[optPBE-vdW] MnAl (Pm3̄m), biaxial ε_∥ = -0.8%, (110) plane (remark: without LO-TO splitting): top zone-centre optical mode = 343 cm^-1